Calculations on orthorhombic TiNb2Mo3 (space group Cmm2) with HSE06 yield a theoretical energy band gap of 0.00 eV.
Calculations on cubic RhPS (space group P2_13) with SCAN+rVV10 yield a theoretical energy band gap of 1.82 eV.